{"compound": "ScLaSe2", "system": "film, in (11-20) orientation,, thickness: approx. 12 Å, indexing: ordered cell, substitution: Y for outermost La", "method": "r2SCAN meta-GGA", "WF [eV]": 2.87}
{"compound": "ZnAg2La3 (110) surface", "space_group": "P4/mmm", "system": "5.3 Å slab", "method": "DFT (PBEsol)", "WF [eV]": 2.73}
{"compound": "Mo3NbS8", "system": "neutral point defect V_Mo (site 3 of 3) in a sheet, 36-atom supercell", "method": "HSE06 hybrid DFT", "WF [eV]": 6.18}
{"compound": "Rh2Cr", "system": "film, in (010) orientation,, film thickness ca. 14 Å, Miller–Bravais indices {10-10} in the hexagonal parent, Ni substitution at the outermost Rh positions", "method": "DFT (PBEsol)", "WF [eV]": 5.15}